[r2SCAN meta-GGA] rhombohedral Ti₂Cr₂C₃ (R3̄m): lowest ω_opt(Γ) (< 0 if imaginary) = 59.59 cm-1
[DFT (PBEsol)] arsenopyrite-type RhP2 (P21/c): calculated band gap = 0.5 eV; vs experiment: optical gap = 1.0 eV (powder, 298 K, approximate, diffuse reflectance)